Calculated properties

Calculations on CrCdSSe [R3m] with PBEsol yield an E_form of -0.40 eV/atom. Calculations on MnMo2Sc2Ge3 [Ibam] with PBE yield an E_form of -0.40 eV/atom. Calculations on CaCH2S3Cl [C2/m] with BLYP (remark: doubtful: it includes the strain energy of another functional's geometry) yield an E_form of -0.71 eV/atom. Calculations on Sn2RbNaI6 [P4/mmm] with r2SCAN (remark: doubtful: it includes the strain energy of another functional's geometry) yield an E_form of -0.97 eV/atom.